| Compound | Symmetry | Functional | Result |
|---|---|---|---|
| La2Pd3Ge2 | C2/m | r2SCAN | interband ε2 (0.5 eV) 29; interband ε2 (0.75 eV) 29; interband ε2 (1 eV) 29; interband ε2 (1.25 eV) 25; interband ε2 (1.5 eV) 23; interband ε2 (2 eV) 18 |
| HfZrNb14 | Cmmm | r2SCAN | interband ε2 (3 eV) 18; interband ε2 (5 eV) 17 |
| WFeRhPt | I-4m2 | r2SCAN | interband ε2 (3 eV) 28; interband ε2 (5 eV) 9.9 |
| CaLaZn10 | Pmmm | r2SCAN | interband ε2 (0.5 eV) 89; interband ε2 (0.75 eV) 46; interband ε2 (1 eV) 27; interband ε2 (1.25 eV) 24; interband ε2 (1.5 eV) 28; interband ε2 (2 eV) 25 |
| LaAg2In2 | I4/mmm | r2SCAN | interband ε2 (3 eV) 13; interband ε2 (5 eV) 4.3 |
| Y3Pd3In2Sn | Amm2 | r2SCAN | interband ε2 (3 eV) 14; interband ε2 (5 eV) 6.7 |
| Mg3Ag12Zn | P4/mmm | r2SCAN | interband ε2 (3 eV) 6.5; interband ε2 (5 eV) 3.3 |
| LaMg2GeSi | I4mm | r2SCAN | interband ε2 (0.5 eV) 26; interband ε2 (0.75 eV) 28; interband ε2 (1 eV) 16; interband ε2 (1.25 eV) 11; interband ε2 (1.5 eV) 12; interband ε2 (2 eV) 18 |